DFT results

According to TASK on r²SCAN geometries, the monoclinic β polymorph of Ga2O3 (C2/m) with Ga-site Mn doping (site fraction 4.17%, dopant density 1.6×10²¹/cm³) (periodically repeated neutral dopants, site with 6 O neighbors and point symmetry m, r2SCAN lattice constants of the pristine host, no SOC) (remark: not checked against measurements; another form is close in energy, and other methods may prefer it) has a computed mean energy of the lowest majority-spin impurity band in the gap (above the valence band edge) of 0.05 eV, a computed bottom of the lowest majority-spin impurity band in the gap (above the valence band edge) of 0.00 eV, a computed top of the lowest majority-spin impurity band in the gap (above the valence band edge) of 0.080 eV, a filling of the lowest majority-spin impurity band in the gap of 100 %, a share on Mn of the lowest majority-spin impurity band in the gap of 25 % and a share on Mn's neighbors of the lowest majority-spin impurity band in the gap of 34 %.